DFT results

Compound & Case & Functional & Remark & Result \\
\hline
bare TiN(100) & MoO2Cl2 adsorbed on a full inhibitor layer of 1,3-dimethylimidazol-2-ylidene (bound by IMe → C5H7N2* + ½ H2; 3.4 per nm²), less one molecule per cell,, 1.78 nm² cell & transition-state theory on rev-vdW-DF2//r2SCAN+rVV10 & not checked against measurements; its electronic state is in doubt; with estimated vibrations & Arrhenius activation energy of molecular desorption (400 °C) 3.99 eV; log10 of the rate constant of molecular desorption in s⁻¹ (250 °C) -19.3; log10 of the rate constant of molecular desorption in s⁻¹ (400 °C) -10.8; log10 of the rate constant of molecular desorption in s⁻¹ (550 °C) -5.3 \\
clean, unfunctionalized surface of amorphous Al$_{2}$O$_{3}$ & aniline adsorbed, 1.11 nm² cell & transition-state theory on optB88-vdW//r2SCAN+rVV10 & not checked against measurements; one patch of a glass that a learned potential made & Arrhenius activation energy of molecular desorption (250 °C) 1.68 eV; log10 of the rate constant of molecular desorption in s⁻¹ (150 °C) -2.1; log10 of the rate constant of molecular desorption in s⁻¹ (250 °C) 1.8; log10 of the rate constant of molecular desorption in s⁻¹ (350 °C) 4.4; log10 of the rate constant of molecular desorption in s⁻¹ (450 °C) 6.2 \\
a-SiO$_{2}$ with a surface OH coverage of 4.1 per nm² & MoCl5 adsorbed on a full inhibitor layer of butylphosphonic acid (bound by BuPO3H2 + OH* → PC4H10O3* + H2O; 3.4 per nm²), less one molecule per cell,, 1.45 nm² cell & transition-state theory on r2SCAN+rVV10 & not checked against measurements; one patch of a glass that a learned potential made; the slab has a lower form; with estimated vibrations & Arrhenius activation energy of molecular desorption (400 °C) 1.60 eV; log10 of the prefactor of molecular desorption in s⁻¹ (400 °C) 17.6; log10 of the rate constant of molecular desorption in s⁻¹ (250 °C) 2.2; log10 of the rate constant of molecular desorption in s⁻¹ (400 °C) 5.6; log10 of the rate constant of molecular desorption in s⁻¹ (550 °C) 7.8 \\
OH/NH-covered β-Si$_{3}$N$_{4}$(0001), with 6.0 OH nm⁻² and 6.0 NH nm⁻² & MoCl5 adsorbed on a full inhibitor layer of (dimethylamino)trimethylsilane (bound by SiMe3(NMe2) + H* → SiC3H9* + C2H7N; 2.0 per nm²), less one molecule per cell,, 1.50 nm² cell & transition-state theory on HSE06-D3(BJ)//r2SCAN+rVV10 & not checked against measurements; the slab has a lower form; with estimated vibrations & Arrhenius activation energy of molecular desorption (400 °C) 1.46 eV; log10 of the rate constant of molecular desorption in s⁻¹ (250 °C) 3.5; log10 of the rate constant of molecular desorption in s⁻¹ (400 °C) 6.6; log10 of the rate constant of molecular desorption in s⁻¹ (550 °C) 8.6 \\
bare Mo(110) & MoO2Cl2 adsorbed on a full inhibitor layer of 1,3-dimethylimidazol-2-ylidene (bound by IMe → C5H7N2* + ½ H2; 2.6 per nm²), less one molecule per cell,, 1.54 nm² cell & transition-state theory on optB88-vdW//r2SCAN+rVV10 & not checked against measurements; its electronic state is in doubt; with estimated vibrations & Arrhenius activation energy of molecular desorption (400 °C) 4.65 eV; log10 of the rate constant of molecular desorption in s⁻¹ (250 °C) -26.7; log10 of the rate constant of molecular desorption in s⁻¹ (400 °C) -16.7; log10 of the rate constant of molecular desorption in s⁻¹ (550 °C) -10.3 \\
amorphous WO$_{3}$ with an OH density of 4.1 nm⁻², as a model of native W oxide & bis(ethylcyclopentadienyl)ruthenium adsorbed on a full inhibitor layer of acetic acid (bound by AcOH + OH* → C2H3O2* + H2O; 3.4 per nm²), less one molecule per cell,, 1.46 nm² cell & transition-state theory on HSE06-D3(BJ)//r2SCAN+rVV10 & not checked against measurements; its electronic state is in doubt; one patch of a glass that a learned potential made; with estimated vibrations & Arrhenius activation energy of molecular desorption (250 °C) 0.98 eV; log10 of the rate constant of molecular desorption in s⁻¹ (150 °C) 6.6; log10 of the rate constant of molecular desorption in s⁻¹ (250 °C) 8.8; log10 of the rate constant of molecular desorption in s⁻¹ (350 °C) 10.3 \\
a-HfO$_{2}$ with a surface OH coverage of 6.7 per nm² & HfCl4 adsorbed on a full inhibitor layer of trimethoxy(phenyl)silane (bound by SiPh(OMe)3 + H* → SiC8H11O2* + CH4O; 2.5 per nm²), less one molecule per cell,, 1.19 nm² cell & transition-state theory on optB88-vdW//r2SCAN+rVV10 & not checked against measurements; one patch of a glass that a learned potential made; the reference layer relaxed to a lower form; with estimated vibrations & Arrhenius activation energy of molecular desorption (250 °C) 2.49 eV; log10 of the rate constant of molecular desorption in s⁻¹ (150 °C) -11.4; log10 of the rate constant of molecular desorption in s⁻¹ (250 °C) -5.7; log10 of the rate constant of molecular desorption in s⁻¹ (350 °C) -1.8 \\
bare Co(0001) slab & pentakis(dimethylamido)tantalum adsorbed, 0.84 nm² cell & transition-state theory on optB88-vdW//r2SCAN+rVV10 & not checked against measurements; crowded by its periodic images & Arrhenius activation energy of molecular desorption (250 °C) 1.45 eV; log10 of the rate constant of molecular desorption in s⁻¹ (150 °C) 1.2; log10 of the rate constant of molecular desorption in s⁻¹ (250 °C) 4.6; log10 of the rate constant of molecular desorption in s⁻¹ (350 °C) 6.8; log10 of the rate constant of molecular desorption in s⁻¹ (450 °C) 8.4 \\
amorphous MoO$_{3}$ surface bearing 4.1 OH groups per square nanometer, a model of the native oxide on Mo metal & MoO2Cl2 adsorbed, 1.46 nm² cell & transition-state theory on optB88-vdW//r2SCAN+rVV10 & not checked against measurements; one patch of a glass that a learned potential made & Arrhenius activation energy of molecular desorption (250 °C) 0.84 eV; log10 of the rate constant of molecular desorption in s⁻¹ (150 °C) 7.6; log10 of the rate constant of molecular desorption in s⁻¹ (250 °C) 9.5; log10 of the rate constant of molecular desorption in s⁻¹ (350 °C) 10.8; log10 of the rate constant of molecular desorption in s⁻¹ (450 °C) 11.7 \\
pristine C54-TiSi$_{2}$(001) & MoCl5 adsorbed on a full inhibitor layer of acetic acid (bound by AcOH → C2H3O2* + H*; 3.2 per nm²), 1.57 nm² cell & transition-state theory on r2SCAN+rVV10 & not checked against measurements; the slab has a lower form; with estimated vibrations & Arrhenius activation energy of molecular desorption (400 °C) 1.68 eV; log10 of the prefactor of molecular desorption in s⁻¹ (400 °C) 19.4; log10 of the rate constant of molecular desorption in s⁻¹ (250 °C) 3.2; log10 of the rate constant of molecular desorption in s⁻¹ (400 °C) 6.8; log10 of the rate constant of molecular desorption in s⁻¹ (550 °C) 9.1 \\
a-TiO$_{2}$ with a surface OH coverage of 4.1 per nm² & tricarbonyl(trimethylenemethane)ruthenium adsorbed on a full inhibitor layer of pyridine (bound by pyridine + H* → C5H6N*; 1.4 per nm²), 1.46 nm² cell & transition-state theory on r2SCAN+rVV10 & not checked against measurements; one patch of a glass that a learned potential made; the reference layer relaxed to a lower form; with estimated vibrations & Arrhenius activation energy of molecular desorption (250 °C) 0.63 eV; log10 of the prefactor of molecular desorption in s⁻¹ (250 °C) 17.6; log10 of the rate constant of molecular desorption in s⁻¹ (150 °C) 10.0; log10 of the rate constant of molecular desorption in s⁻¹ (250 °C) 11.5; log10 of the rate constant of molecular desorption in s⁻¹ (350 °C) 12.4 \\
bare Cu(111) slab & (tert-butyl)(dimethylamino)dimethylsilane adsorbed, 0.88 nm² cell & transition-state theory on rev-vdW-DF2//r2SCAN+rVV10 & this method missed its lab check on desorption & Arrhenius activation energy of molecular desorption (250 °C) 0.63 eV; log10 of the rate constant of molecular desorption in s⁻¹ (150 °C) 9.8; log10 of the rate constant of molecular desorption in s⁻¹ (250 °C) 11.3; log10 of the rate constant of molecular desorption in s⁻¹ (350 °C) 12.2; log10 of the rate constant of molecular desorption in s⁻¹ (450 °C) 12.9 \\
Cu$_{2}$O(100) with bridging OH at an areal density of 5.6/nm², standing in for copper's native oxide & WF6 adsorbed, 1.43 nm² cell & transition-state theory on HSE06-D3(BJ)//r2SCAN+rVV10 & not checked against measurements & Arrhenius activation energy of molecular desorption (250 °C) 0.57 eV; log10 of the rate constant of molecular desorption in s⁻¹ (150 °C) 10.1; log10 of the rate constant of molecular desorption in s⁻¹ (250 °C) 11.5; log10 of the rate constant of molecular desorption in s⁻¹ (350 °C) 12.3; log10 of the rate constant of molecular desorption in s⁻¹ (450 °C) 12.9 \\
bare W(110) slab & WCl5 adsorbed, 1.13 nm² cell & transition-state theory on optB88-vdW//r2SCAN+rVV10 & not checked against measurements; a lower, reacted state exists & Arrhenius activation energy of molecular desorption (250 °C) 5.38 eV; log10 of the rate constant of molecular desorption in s⁻¹ (150 °C) -45.8; log10 of the rate constant of molecular desorption in s⁻¹ (250 °C) -33.5; log10 of the rate constant of molecular desorption in s⁻¹ (350 °C) -25.2; log10 of the rate constant of molecular desorption in s⁻¹ (450 °C) -19.2 \\
hydroxylated monoclinic ZrO$_{2}$($\bar{1}$11) with 4.5 bridging OH nm⁻² & MoO2Cl2 adsorbed on a full inhibitor layer of (dimethylamino)trimethylsilane (bound by SiMe3(NMe2) + H* → SiC3H9* + C2H7N; 3.0 per nm²), less one molecule per cell,, 1.33 nm² cell & transition-state theory on HSE06-D3(BJ)//r2SCAN+rVV10 & not checked against measurements; with estimated vibrations & Arrhenius activation energy of molecular desorption (400 °C) 2.18 eV; log10 of the rate constant of molecular desorption in s⁻¹ (250 °C) -2.4; log10 of the rate constant of molecular desorption in s⁻¹ (400 °C) 2.3; log10 of the rate constant of molecular desorption in s⁻¹ (550 °C) 5.3 \\
bare Ru(0001) slab & trichloro(cyclopentadienyl)hafnium adsorbed on a full inhibitor layer of (dimethylamino)trimethylsilane (bound by SiMe3(NMe2) → SiC5H14N* + ½ H2; 1.9 per nm²), less one molecule per cell,, 1.57 nm² cell & transition-state theory on rev-vdW-DF2//r2SCAN+rVV10 & not checked against measurements; with estimated vibrations & Arrhenius activation energy of molecular desorption (250 °C) 2.33 eV; log10 of the rate constant of molecular desorption in s⁻¹ (150 °C) -8.7; log10 of the rate constant of molecular desorption in s⁻¹ (250 °C) -3.4; log10 of the rate constant of molecular desorption in s⁻¹ (350 °C) 0.2 \\